With r²SCAN, we obtain for Hf2AsP [R3m] an electronic density of states near the Fermi level (within about 0.2 eV) of 0.130 states/eV per atom. Calculations on Zr3SiSe [Cmcm, no. 63] with HISS yield an electronic density of states near the Fermi level (within about 0.2 eV) of 0.257 states/eV per atom. With r²SCAN, we obtain for SnCdSe2 [Pmmn] (on the lattice of SnZnSe2) an electronic density of states near the Fermi level (within about 0.2 eV) of 0.024 states/eV per atom. Calculations on TiTa3Nb2C3 [P3m1, no. 156] with WC yield an electronic density of states near the Fermi level (within about 0.2 eV) of 0.537 states/eV per atom. Calculations on D022 NbPd3 [I4/mmm] with r2SCAN+SOC yield an electronic density of states near the Fermi level (within about 0.2 eV) of 0.454 states/eV per atom and a mean Fermi velocity ⟨v_F⟩ of 4.723 10⁵ m/s. With rVV10, we obtain for Hf2ZrRh [P4/mmm] an electronic density of states near the Fermi level (within about 0.2 eV) of 0.988 states/eV per atom and a mean Fermi velocity ⟨v_F⟩ of 3.351 10⁵ m/s. Calculations on CaAg2La [Fm-3m, no. 225] with GGA-PBEsol yield an electronic density of states near the Fermi level (within about 0.2 eV) of 0.745 states/eV per atom, a mean Fermi velocity ⟨v_F⟩ of 4.390 10⁵ m/s, a Hill shear modulus of 21.24 GPa, a VRH Young's modulus of 56.20 GPa, an elastic constant C11 of 74.31 GPa and an elastic constant C12 of 42.32 GPa. Calculations on W2IrNi [P4/mmm, no. 123] with revTPSS yield an electronic density of states near the Fermi level (within about 0.2 eV) of 0.588 states/eV per atom and a mean Fermi velocity ⟨v_F⟩ of 4.565 10⁵ m/s. Calculations on Ga2SbSe [R-3m] with r²SCAN yield an electronic density of states near the Fermi level (within about 0.2 eV) of 0.329 states/eV per atom and a mean Fermi velocity ⟨v_F⟩ of 10.21 10⁵ m/s. Calculations on PdNiSi2 [P4/mmm, no. 123] (fixed PdNiGa2 cell) with HSE yield an electronic density of states near the Fermi level (within about 0.2 eV) of 0.290 states/eV per atom and a mean Fermi velocity ⟨v_F⟩ of 7.940 10⁵ m/s. With HSE, we obtain for TaRu5Si4 [P4/mmm, no. 123] (external pressure of 8 GPa) an electronic density of states near the Fermi level (within about 0.2 eV) of 0.281 states/eV per atom. With r2SCAN+SOC, we obtain for Ba2N2Br [C2/c] (-2.4% uniaxial strain along [100], other dimensions held) an electronic density of states near the Fermi level (within about 0.2 eV) of 0.441 states/eV per atom. With LDA, we obtain for MoRuAl [I4mm, no. 107] an electronic density of states near the Fermi level (within about 0.2 eV) of 0.510 states/eV per atom and a mean Fermi velocity ⟨v_F⟩ of 4.449 10⁵ m/s. Calculations on Y2AgCu [P4/mmm, no. 123] with N12 yield an electronic density of states near the Fermi level (within about 0.2 eV) of 0.622 states/eV per atom and a mean Fermi velocity ⟨v_F⟩ of 5.301 10⁵ m/s. With optB88-vdW, we obtain for Lu2Pt2Al [Immm] an electronic density of states near the Fermi level (within about 0.2 eV) of 0.643 states/eV per atom. With r2SCAN+D4, we obtain for In4BAs4Sb [R3m, no. 160] an electronic density of states near the Fermi level (within about 0.2 eV) of 0.067 states/eV per atom. With GGA-PBEsol, we obtain for MgSnHg2S4 [Cm, no. 8] an electronic density of states near the Fermi level (within about 0.2 eV) of 0.081 states/eV per atom. With HSE, we obtain for TaGeSi [Fdd2, no. 43] (fixed MoGeSi cell) an electronic density of states near the Fermi level (within about 0.2 eV) of 0.248 states/eV per atom. With HSE, we obtain for TiSTe [P-3m1, no. 164] ((0001) biaxial strain, ε = -1.5%) an electronic density of states near the Fermi level (within about 0.2 eV) of 0.338 states/eV per atom. With AM05, we obtain for SbRh3 [Pm-3m] an electronic density of states near the Fermi level (within about 0.2 eV) of 0.622 states/eV per atom and a mean Fermi velocity ⟨v_F⟩ of 3.169 10⁵ m/s. Calculations on SrO4 [C2/c, no. 15] with OFR2 yield an electronic density of states near the Fermi level (within about 0.2 eV) of 1.037 states/eV per atom. Calculations on hexagonal ZrO (uniaxial strain ε = +1.6% along [1-100]) with r²SCAN yield an electronic density of states near the Fermi level (within about 0.2 eV) of 0.035 states/eV per atom, an E(ε) − E(0) of 3.032 meV atom⁻¹ and a uniaxial stress (tension positive) of 4.714 GPa. Calculations on Eu2Pd3 [Immm, no. 71] with HISS yield an electronic density of states near the Fermi level (within about 0.2 eV) of 0.249 states/eV per atom, a spin polarisation in the vicinity of the Fermi level of -2.97 % and a maximum local spin moment of 6.980 μB. Calculations on BaAl4 [I4/mmm, no. 139] with TPSS yield an electronic density of states near the Fermi level (within about 0.2 eV) of 0.270 states/eV per atom. With r2SCAN+SOC, we obtain for C11b Ti2Pd (uniaxial strain ε = -0.75% along [100]) an electronic density of states near the Fermi level (within about 0.2 eV) of 0.589 states/eV per atom, a mean Fermi velocity ⟨v_F⟩ of 4.390 10⁵ m/s, an E(ε) − E(0) of 0.490 meV atom⁻¹ and a uniaxial stress (tension positive) of -1.183 GPa. With MS2, we obtain for PtPd2Cu [Cmmm, no. 65] an electronic density of states near the Fermi level (within about 0.2 eV) of 0.913 states/eV per atom and a mean Fermi velocity ⟨v_F⟩ of 4.089 10⁵ m/s. With HSE, we obtain for ordered CoNiGe0.5Si0.5 [P4mm, no. 99] an electronic density of states near the Fermi level (within about 0.2 eV) of 0.311 states/eV per atom, a spin polarisation in the vicinity of the Fermi level of 23.04 % and a maximum local spin moment of 1.826 μB. With r2SCAN+D3(BJ)+SOC, we obtain for VNb2C2 [R-3m, no. 166] an electronic density of states near the Fermi level (within about 0.2 eV) of 0.404 states/eV per atom. Calculations on NiPd3In2 [P-3m1, no. 164] (fixed NiCu3In2 cell) with HSE yield an electronic density of states near the Fermi level (within about 0.2 eV) of 0.298 states/eV per atom. Calculations on ScHfCu4 [P4/mmm, no. 123] with LDA+SOC yield an electronic density of states near the Fermi level (within about 0.2 eV) of 0.451 states/eV per atom. Calculations on Pd5Ga [P-62m, no. 189] with mBEEF (remark: doubtful) yield an electronic density of states near the Fermi level (within about 0.2 eV) of 0.800 states/eV per atom. Calculations on PtCu2Al [P4/mmm] with GGA-PBEsol yield an electronic density of states near the Fermi level (within about 0.2 eV) of 0.390 states/eV per atom, a mean Fermi velocity ⟨v_F⟩ of 6.469 10⁵ m/s, a Hill shear modulus of 65.80 GPa, a VRH Young's modulus of 176.5 GPa, an elastic constant C11 of 242.2 GPa and an elastic constant C12 of 176.7 GPa.